Calculated properties

Co4N (Pm-3m), at 4 GPa
functional: DFT-r2SCAN
net magnetization: 1.3 Bohr magnetons per atom

WAu₄ (I4/m)
functional: DFT (LDA)
remark: doubtful: it includes the strain energy of another functional's geometry
formation energy: 0.4 eV/atom

Mo₄C₃ (R3̄m)
functional: vdW-DF-cx
formation energy: 0.0 eV/atom

Na₂MnSnS₄ (I4̄)
functional: DFT (LDA)
largest on-site spin moment: 3.864 μ_B